Computed values

trigonal CaIrTeO6 in P-31c / hybrid DFT (HSE06) / calculated minimum direct band gap: 1.76 eV
orthorhombic erbium manganese oxide (ErMn2O5) in Pbam / r2SCAN+U (remark: 4f levels left out) / calculated minimum direct band gap: 1.76 eV
orthorhombic CaAgAu intermetallic in Imm2 / DFT (r2SCAN) / total DOS at the Fermi energy calculated with SOC: 0.32 per eV per atom
tetragonal scandium manganese phosphide (ScMn4P2) in P42/mnm / DFT (r2SCAN) / Mn quadrupolar coupling constant C_Q (absolute value): 29.3 MHz / highest nuclear quadrupole resonance frequency of manganese: 8.71 MHz / principal component of the electric field gradient at the phosphorus site: 1.81 ×10²¹ V/m² / EFG asymmetry (P): 0.31
LaPd4Ga2 in P42/mnm / DFT (r2SCAN) / 450 nm reflectance: 55 % / 550 nm reflectance: 58 % / 633 nm reflectance: 60 % / 650 nm reflectance: 59 %
Y6As3P2Se in C2/m / DFT (r2SCAN) / rigidity modulus: 60.3 GPa / elastic modulus: 146 GPa / ν: 0.21 / mass density: 5.20 g/cc / B: 85.6 GPa / universal anisotropy index A^U: 0.44
cubic GdCu4In intermetallic in F-43m / DFT (r2SCAN) / rigidity modulus: 54.6 GPa / elastic modulus: 141 GPa / ν: 0.29 / mass density: 9.34 g/cc / B: 114 GPa / universal anisotropy index A^U: 0.17
monoclinic vanadium tungsten phosphide (VWP4) in Cm / DFT (r2SCAN) (remark: metallic, and in good metals electrons carry most of the heat) / Pugh's ductility index (B/G): 1.35 / P-wave velocity V_P: 6.97 km/s / transverse wave speed c_T: 4.26 km/s / average sound velocity: 4.70 km/s / Debye temperature θ_D: 577 K / κ_ph,min: 1.5 W m-1 K-1
monoclinic Sr2GaSn2 intermetallic in C2/m / DFT (r2SCAN) / 4s orbital population per Ga atom (occupied states): 1.3 / DOS-weighted average of E − E_F over occupied Ga 4s states: -6.69 eV / 4p orbital population per Ga atom (occupied states): 2.3 / DOS-weighted average of E − E_F over occupied Ga 4p states: -3.29 eV / 5s orbital population per Sn atom (occupied states): 1.5 / DOS-weighted average of E − E_F over occupied Sn 5s states: -7.32 eV
monoclinic titanium selenide (TiSe) in P21/m / r2SCAN+rVV10 / width of the energy range where the principal components of Re ε differ in sign: 0.00 eV / mean imaginary part of the interband dielectric function from 800 to 2500 nm: 22
orthorhombic barium iron oxide (BaFe2O4) in Cmc21 / hybrid DFT (HSE06) / calculated minimum direct band gap: 4.65 eV
AgTaS3 in P21/m / r2SCAN+rVV10 / ⟨q_Bader⟩(Ag): 0.40 e / ⟨q_Bader⟩(Ta): 2.11 e / ⟨q_Bader⟩(S): -0.84 e
hexagonal SrPd3Zn2 intermetallic in P6/mmm / DFT (r2SCAN) / atomic volume: 18.2 Å3/atom
RbKSb2O4 in C2 / DFT (r2SCAN) / m* of holes at 8° from the c-axis: 1.0 m_0 / b-axis hole effective mass: 9.1 m_0 / hole eff. mass (8° from bc-plane normal): 13 m_0
tetragonal VO(H2PO4)2 in P4/ncc / hybrid DFT (HSE06) / calculated bandgap energy: 4.12 eV
cubic Ba2PtAuZn6 intermetallic in Fm-3m / DFT (r2SCAN) / L*: 76 / CIE a*: -1 / CIELAB b*: -6 / C* value in CIELAB color space: 6
orthorhombic TiCrMn intermetallic in Imma / DFT (r2SCAN) / ⟨q_Bader⟩(Ti): 1.28 e / ⟨q_Bader⟩(Cr): -0.46 e / ⟨q_Bader⟩(Mn): -0.81 e
monoclinic Mo2SbSe2 in P21/m / DFT (r2SCAN) (remark: metallic, and in good metals electrons carry most of the heat) / Pugh's ductility index (B/G): 1.59 / P-wave velocity V_P: 4.51 km/s / transverse wave speed c_T: 2.64 km/s / average sound velocity: 2.93 km/s / Debye temperature θ_D: 319 K / κ_ph,min: 0.73 W m-1 K-1
orthorhombic Mg6Pd5Bi intermetallic in Immm / DFT (r2SCAN) / Fermi-level DOS projected onto Pd 4d orbitals (per eV per Pd atom): 0.14 / Fermi-level DOS projected onto Bi 6s orbitals (per eV per Bi atom): 0.031 / Fermi-level DOS projected onto Bi 6p orbitals (per eV per Bi atom): 0.40
Ca2Co(BO3)2 in C2/m / r2SCAN+U / Co quadrupolar coupling constant C_Q (absolute value): 109 MHz / highest nuclear quadrupole resonance frequency of cobalt: 22.3 MHz / principal component of the electric field gradient at the boron site: 2.68 ×10²¹ V/m² / EFG asymmetry (B): 0.07 / B quadrupolar coupling constant C_Q (absolute value): 2.63 MHz / highest nuclear quadrupole resonance frequency of boron: 1.32 MHz
rhombohedral K2FeTeO6 in R-3m / r2SCAN+U / E_form: -1.48 eV per atom
Sc2Cu2Ga in Immm / DFT (r2SCAN) / 3d orbital population per Sc atom (occupied states): 1.8 / DOS-weighted average of E − E_F over occupied Sc 3d states: -1.85 eV / 3d orbital population per Cu atom (occupied states): 9.7 / DOS-weighted average of E − E_F over occupied Cu 3d states: -3.67 eV / 4s orbital population per Ga atom (occupied states): 1.3 / DOS-weighted average of E − E_F over occupied Ga 4s states: -6.94 eV
rhombohedral calcium bismuth sulfide (Ca2BiS) in R-3m / r2SCAN+rVV10 / closest Ca–S contact distance: 2.84 Å / closest Ca–Bi contact distance: 3.24 Å
rhombohedral iron iridium silicide (Fe3IrSi4) in R3 / DFT (r2SCAN) / log-log slope of magnetic moment versus volume: 3.10 / B: 195 GPa